* AlPS2Se2 (space group C2): r²SCAN lowest ω_opt(Γ) (< 0 if imaginary) 65.57 cm^-1, one-third of the trace of the high-frequency dielectric tensor 5.247, direction-averaged n(0) 2.291
* Mg2PtZn (space group #123): GGA-PBEsol lowest ω_opt(Γ) (< 0 if imaginary) 65.82 cm^-1
* WRuIr2 (space group #123): PET-OMat-S (machine-learned potential) lowest ω_opt(Γ) (< 0 if imaginary) 81.28 cm^-1
* TiPt2Al (space group #225): PET-OMAD-S (machine-learned potential) lowest ω_opt(Γ) (< 0 if imaginary) -29.76 cm^-1
* Mg2HfTiN4 (space group P2/m): GGA-PBEsol lowest ω_opt(Γ) (< 0 if imaginary) -171.7 cm^-1
* MgSc3O (space group #221), +3% shear strain between [110] and [001]: r²SCAN lowest ω_opt(Γ) (< 0 if imaginary) 204.8 cm^-1
* Ir2CuZn (space group #99), -1.5% uniaxial strain along [100]: MACE-MPA-0 (machine-learned potential) lowest ω_opt(Γ) (< 0 if imaginary) 104.8 cm^-1
* HgZn3S4 (space group #8), at 0.5 GPa: GGA-PBEsol lowest ω_opt(Γ) (< 0 if imaginary) 31.58 cm^-1
* CaMg5P4 (space group P-3m1): vdW-DF3-opt2 lowest ω_opt(Γ) (< 0 if imaginary) 89.27 cm^-1
* PtNiCuAl3 (space group #156): MACE-MPA-0 (machine-learned potential) lowest ω_opt(Γ) (< 0 if imaginary) 78.15 cm^-1
* Cs2RuClBr5 (space group #107): PET-OMat-S (machine-learned potential) lowest ω_opt(Γ) (< 0 if imaginary) 30.30 cm^-1
* GaCl (space group C2/m): PET-OMAD-S+D3(BJ) (machine-learned potential) lowest ω_opt(Γ) (< 0 if imaginary) 63.78 cm^-1